DFT results

rhombohedral ordered Mg0.75Hg0.25 in R32, No. 155
functional: DFT-r2SCAN
states at the Fermi level: 0.37 per eV per atom